* ordered Sn0.25Ge0.75 in R-3m: r2SCAN meta-GGA density of states within about 0.4 eV of the Fermi level 0.055 states/eV per atom
* PdNiGe in P4/nmm, Au substituting for Pd, 25% Au: r2SCAN+SOC density of states within about 0.4 eV of the Fermi level 0.375 states/eV per atom
* Sc2SbSe in Pnma, Mo-for-Sb substitution, 1 in 8: DFT-LDA density of states within about 0.4 eV of the Fermi level 0.495 states/eV per atom
* Hf3Mn2Ag in P4/mmm, Zn-for-Ag substitution, 1 in 4: vdW-DF2 density of states within about 0.4 eV of the Fermi level 0.883 states/eV per atom